Calculated properties

crystal & symmetry & functional & remark & formation energy [eV per atom] & expt. \\
\hline
chalcopyrite copper indium diselenide & I-42d & N12 & - & -0.38 & formation enthalpy -200 kJ/mol \\
Ta2RhSi2 & P4/mbm & OFR2 & doubtful: it includes the strain energy of another functional's geometry & -0.58 & - \\
NbNiGe & P4/nmm & optB86b-vdW & - & -0.46 & - \\
ZrSi3CGe3 & R3m & r²SCAN-L & doubtful: it includes the strain energy of another functional's geometry & -0.01 & - \\
La3Y3In3Mg2Al & Imm2 & MACE-MPA-0 (machine-learned potential) & - & -0.39 & - \\
Sb2Te2Se & P21/m & MS1 & - & -0.07 & - \\
AgAl3 & C2/c & DFT-HSE06 & - & 0.01 & - \\
In3Sb2 & P-3m1 & DFT-PBEsol & - & 0.01 & - \\
Ti6SiSn2 & P-62m & PET-MAD-S 1.6 (machine-learned potential) & - & -0.50 & - \\
δ-yttrium dihydride & - & vdW-DF-C09 & - & -0.88 & formation enthalpy -226 kJ/mol \\
MgBe2Se2S & Cc & DFT-PBEsol & - & -0.99 & - \\
SnSi6C2Ge5 & R3m & MACE-MPA-0 (machine-learned potential) & - & 0.27 & - \\
AgSb3 & R-3m & PET-OMat-S (machine-learned potential) & - & 0.09 & - \\
Cd3Zn3Te5Se & Cm & vdW-DF2 & - & -0.39 & - \\
Ti4RhAg & P4/mmm & WC & - & -0.35 & - \\
PtCo2Cu3 & P-6m2 & DFT-PBEsol & - & 0.12 & - \\
LuNiGa & P-6m2 & DFT-HSE06 & doubtful: it includes the strain energy of another functional's geometry & -0.61 & - \\
Ba3Zn2Sb4 & C2/m & DFT-HSE06 & - & -0.89 & - \\
Ca3PdAl3Ge2 & P-62m & DFT-r2SCAN & - & -0.70 & - \\
MoCu2 & R-3m & DFT-PBEsol & - & 0.27 & - \\
SrHfAs2O8 & P-3m1 & DFT-r2SCAN & - & -2.36 & - \\
RhCu & Pm-3m & DFT-r2SCAN & - & 0.12 & - \\
InAl4P5 & R3m & SOGGA & - & -0.40 & - \\
Mn2InB2 & Cmmm & DFT-PBEsol & - & -0.24 & - \\